Simulation summary

DFT (r2SCAN) predicts that an O atom (bonded to 1 In and 2 Ga; 3.58 Å from the defect) at an O vacancy (charge +2; the missing O was bonded to 1 In and 2 Zn; nearest metals In at 2.3 Å, Zn at 2.5 Å, Zn at 2.8 Å, Ga at 3.2 Å and Ga at 3.4 Å) in low-density a-InGaZnO4 model with ρ = 4.75 g·cm⁻³ (remark: not checked against measurements; a learned potential made the glass; without the cell's charged background, about 0.2 eV higher per unit of positive charge; with the core hole its sign may differ) has an O 1s binding energy shift in the initial-state approximation, relative to the O mean in the pristine film of -0.20 eV and a ΔEB(O 1s, initial state) with respect to the same site in the defect-free cell of 0.16 eV.
DFT (r2SCAN) predicts that an O atom (bonded to 2 In and 2 Ga; 3.82 Å from the defect) at interstitial H (charge +1; as a hydroxyl; nearest metals Zn at 2.4 Å, Zn at 2.4 Å, In at 2.6 Å, Zn at 2.8 Å and Zn at 2.9 Å) in amorphous phase of In-Ga-Zn-O with 3:1:1 cation stoichiometry (remark: not checked against measurements; a learned potential made the glass; without the cell's charged background, about 0.2 eV higher per unit of positive charge; with the core hole its sign may differ) has an O 1s binding energy shift in the initial-state approximation, relative to the O mean in the pristine film of 0.56 eV and a ΔEB(O 1s, initial state) with respect to the same site in the defect-free cell of -0.07 eV.
DFT (r2SCAN) predicts that an O atom (bonded to 1 Ga and 2 Zn; 3.12 Å from the defect) at interstitial H (charge -1; as H on metal; nearest metals Ga at 1.6 Å, Zn at 1.9 Å, Zn at 2.6 Å, Ga at 2.7 Å and Ga at 3.1 Å) in amorphous phase of In-Ga-Zn-O with 1:3:6 cation stoichiometry (remark: not checked against measurements; a learned potential made the glass; usually not the lowest form at this charge; without the cell's charged background, about 0.2 eV higher per unit of positive charge; with the core hole its sign may differ) has an O 1s binding energy shift in the initial-state approximation, relative to the O mean in the pristine film of -0.40 eV and a ΔEB(O 1s, initial state) with respect to the same site in the defect-free cell of -0.08 eV.
DFT (r2SCAN) predicts that an O atom (bonded to 2 In and 1 Zn; 2.86 Å from the defect) at an O vacancy (charge 0; the missing O was bonded to 1 In, 1 Ga and 2 Zn; nearest metals Ga at 1.6 Å, Zn at 1.7 Å, In at 2.4 Å, Zn at 2.6 Å and Zn at 3.3 Å) in amorphous phase of In-Ga-Zn-O with 1:1:4 cation stoichiometry (remark: not checked against measurements; a learned potential made the glass; with the core hole its sign may differ) has an O 1s binding energy shift in the initial-state approximation, relative to the O mean in the pristine film of -0.52 eV and a ΔEB(O 1s, initial state) with respect to the same site in the defect-free cell of 0.21 eV.
DFT (r2SCAN) predicts that an O atom (bonded to 3 Ga; 3.32 Å from the defect) at an O vacancy (charge +2; the missing O was bonded to 3 Ga; nearest metals Ga at 1.9 Å, Ga at 2.1 Å, Ga at 2.3 Å, Ga at 3.0 Å and Ga at 3.1 Å) in amorphous Ga2O3 (remark: not checked against measurements; a learned potential made the glass; includes a lasting rearrangement of the glass; without the cell's charged background, about 0.2 eV higher per unit of positive charge; with the core hole its sign may differ) has an O 1s binding energy shift in the initial-state approximation, relative to the O mean in the pristine film of 0.28 eV and a ΔEB(O 1s, initial state) with respect to the same site in the defect-free cell of 0.19 eV.
DFT (r2SCAN) gives an O atom (neighbours Ga at 1.82 Å (which has 4 O), Zn at 1.99 Å (5 O), In at 2.08 Å (6 O); 3.38 Å from the defect) at an O vacancy (charge 0; the missing O was bonded to 1 In and 2 Ga; nearest metals Ga at 1.5 Å, In at 1.7 Å, Ga at 2.9 Å, In at 3.0 Å and Zn at 3.2 Å) in amorphous In-Ga-Zn oxide (In:Ga:Zn = 4:2:3) (remark: not checked against measurements; a learned potential made the glass; with the core hole its sign may differ) an O 1s binding energy shift in the initial-state approximation, relative to the O mean in the pristine film of -0.34 eV and a ΔEB(O 1s, initial state) with respect to the same site in the defect-free cell of -0.47 eV.
DFT (r2SCAN) gives an O atom (bonded to 2 In and 1 Ga; 3.62 Å from the defect) at interstitial H (charge +1; as a hydroxyl; nearest metals In at 2.5 Å, In at 2.7 Å, In at 2.7 Å, In at 2.9 Å and Ga at 2.9 Å) in amorphous phase of In-Ga-Zn-O with 3:2:1 cation stoichiometry (remark: not checked against measurements; a learned potential made the glass; without the cell's charged background, about 0.2 eV higher per unit of positive charge; with the core hole its sign may differ) an O 1s binding energy shift in the initial-state approximation, relative to the O mean in the pristine film of 0.12 eV and a ΔEB(O 1s, initial state) with respect to the same site in the defect-free cell of 0.01 eV.
DFT (r2SCAN) gives an O atom (bonded to 4 In; 2.72 Å from the defect) at an O vacancy holding one H (charge +1; as H on metal; the missing O was bonded to 3 In and 1 Ga; nearest metals In at 2.2 Å, In at 2.3 Å, Zn at 2.8 Å, In at 2.8 Å and Ga at 3.3 Å) in amorphous phase of In-Ga-Zn-O with 4:1:1 cation stoichiometry (remark: not checked against measurements; a learned potential made the glass; without the cell's charged background, about 0.2 eV higher per unit of positive charge; with the core hole its sign may differ) an O 1s binding energy shift in the initial-state approximation, relative to the O mean in the pristine film of 0.02 eV and a ΔEB(O 1s, initial state) with respect to the same site in the defect-free cell of 0.19 eV.
DFT (r2SCAN) gives an O atom (bonded to 2 In and 2 Zn; 2.87 Å from the defect) at interstitial H (charge +1; as a hydroxyl; nearest metals Zn at 2.2 Å, Zn at 2.4 Å, Zn at 2.5 Å, In at 2.6 Å and In at 2.7 Å) in a-InZnO (In:Zn = 1:1) (remark: not checked against measurements; a learned potential made the glass; includes a lasting rearrangement of the glass; without the cell's charged background, about 0.2 eV higher per unit of positive charge; with the core hole its sign may differ) an O 1s binding energy shift in the initial-state approximation, relative to the O mean in the pristine film of 0.04 eV and a ΔEB(O 1s, initial state) with respect to the same site in the defect-free cell of 0.01 eV.
DFT (r2SCAN) gives an O atom (bonded to 1 In, 1 Ga and 1 Zn; 3.37 Å from the defect) at interstitial H (charge -1; as a hydroxyl; nearest metals In at 2.6 Å, In at 2.7 Å, Zn at 2.8 Å, Ga at 2.8 Å and Zn at 3.2 Å) in amorphous phase of In-Ga-Zn-O with 2:1:1 cation stoichiometry (remark: not checked against measurements; a learned potential made the glass; it may ionize in a larger cell; metals trap two of the electrons, and in HSE06 such forms are almost never as stable as charge +1; without the cell's charged background, about 0.2 eV higher per unit of positive charge; with the core hole its sign may differ) an O 1s binding energy shift in the initial-state approximation, relative to the O mean in the pristine film of -0.61 eV and a ΔEB(O 1s, initial state) with respect to the same site in the defect-free cell of -0.33 eV.
DFT (r2SCAN) gives an O atom (bonded to 3 Ga; 3.90 Å from the defect) at an O vacancy (charge +2; the missing O was bonded to 3 Ga; nearest metals Ga at 1.7 Å, Ga at 2.1 Å, Ga at 2.2 Å, Ga at 2.4 Å and Ga at 3.2 Å) in a-InGaO (In:Ga = 1:5) (remark: not checked against measurements; a learned potential made the glass; without the cell's charged background, about 0.2 eV higher per unit of positive charge; with the core hole its sign may differ) an O 1s binding energy shift in the initial-state approximation, relative to the O mean in the pristine film of 0.97 eV and a ΔEB(O 1s, initial state) with respect to the same site in the defect-free cell of 1.24 eV.
DFT (r2SCAN) predicts that an O atom (bonded to 3 In and 1 Ga; 3.52 Å from the defect) at an O vacancy (charge 0; the missing O was bonded to 1 In and 2 Ga; nearest metals Ga at 2.0 Å, In at 2.0 Å, Ga at 2.7 Å, Ga at 3.2 Å and In at 3.5 Å) in a-InGaO (In:Ga = 3:1) (remark: not checked against measurements; a learned potential made the glass; with the core hole its sign may differ) has an O 1s binding energy shift in the initial-state approximation, relative to the O mean in the pristine film of 0.26 eV and a ΔEB(O 1s, initial state) with respect to the same site in the defect-free cell of 0.01 eV.